First-principles data

| Formula | Space group | Case | Method | Result |
|---|---|---|---|---|
| rhombohedral Mg2Hg2ZnS5 | #160 | -1.5% equibiaxial strain in (11-20) | r²SCAN | volume 23.0 Å³/atom |
| monoclinic CsRbLi3I5 | #8 | - | LDA | volume 33.9 Å³/atom |
| hexagonal Mo4Al3 | #191 | - | r²SCAN+SOC | volume 14.9 Å³/atom |
| hexagonal Sc2PBi | #194 | - | HSE06 | calculated band gap 0.00 eV |